Simulation summary

Crystal; Symmetry; System; Functional; Remark; Result
Sr2Rh3Zn; R-3m; on the lattice of La2Rh3Zn; PBEsol+DMFT; -; "largest persistent d-electron local moment in the paramagnet 0.091 μB; largest instantaneous d-shell magnetic moment 1.048 μB; QP mass enhancement 1.224"
LiFeZrSnO₆; R3; -; PBEsol+DMFT; not the ground state; "largest persistent d-electron local moment in the paramagnet 4.711 μB; largest instantaneous d-shell magnetic moment 4.738 μB"
Zr₂Ti₃VO₂; Imm2; -1.2% axial strain in the [010] direction; PBEsol+DMFT; -; "largest persistent d-electron local moment in the paramagnet 0.354 μB; largest instantaneous d-shell magnetic moment 1.949 μB; QP mass enhancement 1.230"
Sr₂Ru₂NiIrAs₄; C222; (010) biaxial strain, ε = -1.2%; PBEsol+DMFT; -; "largest persistent d-electron local moment in the paramagnet 0.100 μB; largest instantaneous d-shell magnetic moment 1.468 μB; QP mass enhancement 1.127"